hybrid DFT (HSE06) run on monoclinic HfO2 (P21/c), Zr on Hf's site next to interstitial Cu, charge 0, spin 1/2, about C1 symmetry, nucleus: O with 1 Cu at 1.95 Å and 3 Hf at 2.11 to 2.17 Å, 4.03 Å from the atom with the most spin (remark: this charge is never the stable one) finished: ¹⁷O isotropic hyperfine coupling constant = -24.4 MHz, ¹⁷O anisotropic hfi parameter (A∥ − a)/2 = -9.21 MHz, ¹⁷O quadrupolar coupling constant CQ = -1.95 MHz, electric field gradient asymmetry parameter = 0.59, Voronoi spin population of the atom = 0.056 electrons, l = 0 projected spin population in the atom's PAW sphere = 0.003 electrons